First-principles data

Pb₂Sn₃Si [Cm, no. 8]
functional: PET-OMat-S (machine-learned potential)
ΔH_f: 0.19 eV/atom

Cd₂SSe [R3̄m, no. 166]
functional: GGA-PBE
ΔH_f: -0.48 eV/atom

In₂Ni₃Cu₃Sb₂ [Pmm2, no. 25]
functional: GGA-PBE
remark: doubtful: it includes the strain energy of another functional's geometry
ΔH_f: -0.01 eV/atom

ZrHfBa₂O₆ [P4/mmm, no. 123]
functional: GGA-PBEsol
ΔH_f: -3.40 eV/atom

BiSb5Te6 [P3m1]
functional: MACE-MPA-0+D3(BJ) (machine-learned potential)
ΔH_f: -0.13 eV/atom

AlAgGe [F4̄3m, no. 216]
functional: MACE-MPA-0 (machine-learned potential)
ΔH_f: 0.09 eV/atom

Sn₂AuPd₅ [Amm2, no. 38]
functional: GGA-PBE
remark: doubtful: it includes the strain energy of another functional's geometry
ΔH_f: -0.38 eV/atom

TaVC [P3m1]
functional: MACE-MPA-0 (machine-learned potential)
ΔH_f: -0.56 eV/atom

Ba2BiTaO6 [P4/mmm]
functional: RPBE
remark: doubtful: it includes the strain energy of another functional's geometry
ΔH_f: -2.21 eV/atom

CuRu₂Co [P6̄m2, no. 187]
functional: GGA-PBE
ΔH_f: 0.20 eV/atom

TlKI₂ [P3̄m1, no. 164]
functional: PET-MAD-S 1.6 (machine-learned potential)
ΔH_f: -1.35 eV/atom

Zr₄SiGe₃ [Pmm2, no. 25]
functional: PET-OMat-S (machine-learned potential)
ΔH_f: -0.57 eV/atom